* rutile GeO2 in P42/mnm, at 6 GPa: PBE+SOC calculated minimum vertical band gap 1.925 eV [measured: GeO2 (rutile, P42/mnm) at ambient pressure: band gap 4.68 eV]
* Nb3WO8 in P2/m, +1% biaxial strain in the (001) plane: DFT (PBE) V/N 11.9 Å^3/atom
* ordered CdSe₀.₅Te₀.₅ in R3m, #160: MACE-MPA-0+D3(BJ) (machine-learned potential) ΔE relative to Pmc21 8.42 meV/atom
* columbium in Im-3m, #229: GFN1-xTB (tight binding) B_0 99 GPa [measured: bulk modulus 170.2 GPa (bcc)]